{"compound": "the reaction CH3CH2OH* → CH2CH2OH* + H* on Ir(111) precovered with 2.9 PF3 per nm²", "system": "1.03 nm² cell", "method": "harmonic transition-state theory on rev-vdW-DF2", "remark": "this method missed its lab check on clean surfaces' barriers", "log10 of the forward rate constant in s⁻¹ (200 °C)": 6.1, "log10 of the forward rate constant in s⁻¹ (300 °C)": 7.1, "log10 of the forward rate constant in s⁻¹ (400 °C)": 7.8, "log10 of the backward rate constant in s⁻¹ (300 °C, per site at unit coverages)": 6.3}
{"compound": "reaction Ni(CH2CHCH2)(Cp)* + H* → Ni(Cp)* + CH3CHCH2* on Ni-terminated δ-Ni2Si(100) (axes b < a < c)", "method": "harmonic transition-state theory on RPBE//rev-vdW-DF2", "remark": "an adsorbate's ring lies on the surface, and has nearly left its metal; only an estimate, as no saddle converged", "log10 of the forward rate constant in s⁻¹ (200 °C, per site at unit coverages)": 5.5, "log10 of the forward rate constant in s⁻¹ (300 °C, per site at unit coverages)": 6.9, "log10 of the forward rate constant in s⁻¹ (400 °C, per site at unit coverages)": 7.9}
{"compound": "AlF2(ads) → AlF(ads) + F(ads) on RuAl(110) with mixed Al/Ru termination", "method": "harmonic transition-state theory on rev-vdW-DF2", "remark": "this method missed its lab check on barriers", "log10 of the forward rate constant in s⁻¹ (200 °C)": 8.3, "log10 of the forward rate constant in s⁻¹ (300 °C)": 9.1, "log10 of the forward rate constant in s⁻¹ (400 °C)": 9.7, "log10 of the backward rate constant in s⁻¹ (300 °C, per site at unit coverages)": 12.3}
{"compound": "the reaction Al(CH3)Cl* → AlCl* + CH3* on Al-terminated NiAl(100)", "method": "harmonic transition-state theory on RPBE//rev-vdW-DF2", "log10 of the forward rate constant in s⁻¹ (200 °C)": 7.8, "log10 of the forward rate constant in s⁻¹ (300 °C)": 8.6, "log10 of the forward rate constant in s⁻¹ (400 °C)": 9.1, "log10 of the backward rate constant in s⁻¹ (300 °C, per site at unit coverages)": 2.9}
{"compound": "the reaction SiHCl3* → SiCl3* + H* on Co/Si-terminated CoSi(100) precovered with 8.5 Cl per nm²", "system": "1.17 nm² cell", "method": "harmonic transition-state theory on optB88-vdW//rev-vdW-DF2", "remark": "the same calculation in rev-vdW-DF2 missed its lab check on clean surfaces' barriers; the surface itself rearranges; the layer rearranges into a higher form than its reference, and a lower one may exist; may be too fast, as any rise to the separated fragments isn't counted", "log10 of the forward rate constant in s⁻¹ (200 °C)": -13.9, "log10 of the forward rate constant in s⁻¹ (300 °C)": -9.4, "log10 of the forward rate constant in s⁻¹ (400 °C)": -6.3}
{"compound": "PF3* → PF2* + F* on Rh(100)", "method": "harmonic transition-state theory on RPBE//rev-vdW-DF2", "log10 of the forward rate constant in s⁻¹ (200 °C)": 1.5, "log10 of the forward rate constant in s⁻¹ (300 °C)": 3.4, "log10 of the forward rate constant in s⁻¹ (400 °C)": 4.8, "log10 of the backward rate constant in s⁻¹ (300 °C, per site at unit coverages)": 5.1, "log10 of the reaction probability per collision from the gas (300 °C)": -2.6}
{"compound": "surface reaction AlH3I* → AlH2I* + H* on aluminum-terminated D023-ZrAl3(110)", "method": "harmonic transition-state theory on optB88-vdW//rev-vdW-DF2", "remark": "the same calculation in rev-vdW-DF2 missed its lab check on barriers", "log10 of the forward rate constant in s⁻¹ (200 °C)": 12.3, "log10 of the forward rate constant in s⁻¹ (300 °C)": 12.4, "log10 of the forward rate constant in s⁻¹ (400 °C)": 12.6, "log10 of the backward rate constant in s⁻¹ (300 °C, per site at unit coverages)": 10.6}
{"compound": "the reaction Si2H6* → 2 SiH3* on Si-terminated NiSi2(111) precovered with 7.8 CO per nm²", "system": "1.15 nm² cell", "method": "harmonic transition-state theory on rev-vdW-DF2", "remark": "this method missed its lab check on clean surfaces' barriers; the surface itself rearranges; the layer rearranges into a lower form than its reference; the layer has a lower arrangement that the search missed; counts from the reactant's rearranged layer; the top may be too high, as its layer is in a higher form than the reactant's; the layer is metastable", "log10 of the forward rate constant in s⁻¹ (200 °C)": -2.9, "log10 of the forward rate constant in s⁻¹ (300 °C)": -0.4, "log10 of the forward rate constant in s⁻¹ (400 °C)": 1.3}